First-principles data

A Ti_{Cr} center in potassium chromium disulfide [R3m] (1 in 7) was studied in r²SCAN, where its lattice constant a equals 3.646 Å, its lattice constant c equals 21.55 Å, its mean distance from the doped site to its 6 nearest neighbours equals 2.508 Å and its change in volume per atom equals 0.909 %.
Within r²SCAN, Pb substituting for Sn (next to 3 Ni and 3 Pd) in PdAuNiSn2 [P3m1] (1 in 12) is found to have a lattice constant a of 4.402 Å, a lattice constant c of 10.95 Å, a mean distance from the doped site to its 6 nearest neighbours of 2.706 Å and a change in volume per atom of 0.844 %.